DFT results

[r2SCAN] (0001)-oriented HfNbGaC surface [P-3m1], outermost layer Hf, subsurface C: workfunction = 4.62 eV
[r2SCAN] (100)-oriented ZrCu2Zn surface [Fm-3m], outermost layer 2 Cu, subsurface ZrZn and, on the other side, outermost layer ZrZn, subsurface 2 Cu: surface energy γ̄ (mean of top and bottom surfaces) = 2.03 J/m2, mean tensile surface stress averaged over in-plane directions = 2.7 N/m